First-principles data

Within r2SCAN+rVV10, a neutral Ga vacancy (site 2 of 3) in Ga3Al3N5P (Pm) (24-atom cell) is found to have a total magnetic moment per cell of 1 μ_B and a largest local spin magnetic moment μ<sub>spin</sub> of 0.518 μ_B.
Within GGA-PBEsol, Cd substituting for In in Ba2In2O5 (P4/mmm) (1 in 8) (remark: doubtful: the moment doesn't fit the electron count, so bands are partly filled on this k-mesh) is found to have a total magnetic moment per cell of 0.539 μ_B and a largest local spin magnetic moment μ<sub>spin</sub> of 0.062 μ_B.
Within SCAN0, a Na-for-Pd substitution (site 1 of 3) in vysotskite (palladium(II) sulfide) (dopant: Na, 6.25%) is found to have a total magnetic moment per cell of 0.968 μ_B and a largest local spin magnetic moment μ<sub>spin</sub> of 0.121 μ_B.
Te substituting for Cl in Cs2MgMnCl6 (I4/mmm) (1 in 18) was studied in r²SCAN (remark: doubtful: the run may have ended in a false, metastable or unconverged electronic or spin state), where its total magnetic moment per cell equals 16 μ_B.